First-principles data

* NaAg2BiBr6 [R3], Ca-on-Na substitution, 1 in 4: PET-OMat-S (machine-learned potential) ΔE_sub -1.33 eV
* Ti6AsPO [Cm]: DFT-LDA (remark: doubtful: it includes the strain energy of another functional's geometry) E_form -1.38 eV/atom
* PtNi3Si4 [P21/m], Zn-on-Si substitution (next to 6 Ni and 2 Si), 1 in 16: r²SCAN mean density of states in a window of roughly ±0.4 eV centred on E_F 0.252 states/eV per atom
* AuAg2In [I-4m2], Sn-on-In substitution, 1 in 8: r2SCAN+D3(BJ) (remark: doubtful: it includes the strain energy of another functional's geometry) ΔE_sub 0.40 eV
* LaZnPO [P4/nmm], (101) slab, 10.9 Å film: r2SCAN+D3(BJ) ionisation energy 2.92 eV
* Y3Cu [P4/mmm], (110) surface, 12.2 Å film: DFT-LDA mean density of states in a window of roughly ±0.2 eV centred on E_F 1.525 states/eV per atom
* In2ZrI6 [R-3], sheet, 2 layers: HISS calculated min. direct gap 2.275 eV
* Sr4Zn3Ga [Pmm2], neutral Zn vacancy (site 1 of 3), 32-atom cell: r²SCAN largest displacement of a host atom 0.160 angstrom
* MgPt2Al [I4/mmm], (100) slab, 10.2 Å film: HSE calculated bandgap energy 0.00 eV
* CaSiN2 [I-42d], (110) slab, 7.4 Å film: MS1 ionisation energy 4.39 eV
* TiAu4 [I4/m]: WC (remark: doubtful: the average over energy may be far from the value at the Fermi level itself, and can even change the other way) mean density of states in a window of roughly ±0.4 eV centred on E_F 0.751 states/eV per atom
* MgZn2-type CeOs2, (10-10) slab, 9.2 Å film: GGA-PBEsol workfunction 3.15 eV
* W2MoS6 [P1], Cl substituting for S (site 5 of 6), 1 in 24: HSE06+D3(BJ) (remark: doubtful) calculated widest band gap in the vicinity of the Fermi level 0.855 eV
* YNiAu [P21/c], (001) slab, 13.7 Å film: r²SCAN workfunction 3.80 eV
* IrIn2BiO8 [Cmmm]: HSE (remark: not the ground state) E_form -1.08 eV/atom
* WReS4 [Cm], two-dimensional structure, 1 layer: r2SCAN+D3(BJ) E_form -0.60 eV/atom